Simulation summary

Formula; Functional; Remark; Result
Zn(C₂H₅)F(ads) → ZnF(ads) + C₂H₅(ads) on Ru(0001); harmonic transition-state theory on rev-vdW-DF2; "this method missed its lab check on barriers; the saddle is mainly another motion than the bond's breaking"; "200 °C forward rate constant, log10(k/s⁻¹) 10.4; 300 °C forward rate constant, log10(k/s⁻¹) 10.7; 400 °C forward rate constant, log10(k/s⁻¹) 10.9; log10 of the reverse rate constant in s⁻¹ at 300 °C, per site at unit coverages 5.3; log10 of the reactive uptake coefficient per gas-surface collision at T = 300 °C 0.0"
H-transfer step from adsorbed NH₂N to the Mo(111) surface, NH₂N* → NHN* + H*; harmonic transition-state theory on optB88-vdW//rev-vdW-DF2; the same calculation in rev-vdW-DF2 missed its lab check on barriers; "200 °C forward rate constant, log10(k/s⁻¹) 6.4; 300 °C forward rate constant, log10(k/s⁻¹) 7.6; 400 °C forward rate constant, log10(k/s⁻¹) 8.5; log10 of the reverse rate constant in s⁻¹ at 300 °C, per site at unit coverages 2.7"